Computed values

Q: What does SCAN+rVV10 give for Ta4As3P5 (space group P1)?
A: The energy of mixing from TaAs2 and TaP2 in the C2/m structure is 13.79 meV/atom.